DFT results

Within r²SCAN + SOC, electrons as charge carriers in LiScP2O7 (P21, monoclinic) (remark: The electrons are so heavy that they may hop rather than move in bands, which the calculation assumes) is found to have a (PF/τ)_max (300 K) of 5.1 ×10¹⁰ W/(m K² s), a (PF/τ)_max (600 K) of 5.7 ×10¹⁰ W/(m K² s) and a (PF/τ)_max (900 K) of 5.0 ×10¹⁰ W/(m K² s).
Within r²SCAN + SOC, valence-band holes in Sc2Se3 (R-3, rhombohedral) (remark: The undoped crystal's own electrons and holes change the coefficient by 10 μV/K or more up to 10¹⁸ per cm³ at 900 K, and the second set's often at heavier doping and lower temperature too. Those values hang on the gap, and on giving electrons and holes the same relaxation time. r2SCAN usually makes a gap too narrow. HSE06 gives these bands a gap of 1.68 eV) is found to have a (PF/τ)_max (300 K) of 4.3 ×10¹⁰ W/(m K² s), a (PF/τ)_max (600 K) of 14 ×10¹⁰ W/(m K² s) and a (PF/τ)_max (900 K) of 26 ×10¹⁰ W/(m K² s).